Computed values

W2PrLiO8 [P-1, No. 2]
functional: r²SCAN
splitting of the top two valence bands: 0.02 eV

C9H13N5O3 [P-1]
functional: r2SCAN+rVV10
splitting of the top two valence bands: 0.02 eV